HSE06 hybrid DFT predicts that an O vacancy with 2 N replacing 2 neighboring O near the a-SiO2/a-InGaZnO4 interface (model 2) (3.2 Å into the amorphous InGaZnO4 from interface 1) (remark: one site in one model; involves a charge at which two N have bonded as N2 or its anion; the defect moves or rebonds away from this site; this method missed its lab check) has an isotropic N-14 hyperfine coupling of the atom with the most spin (charge state +5) of 30.6 MHz.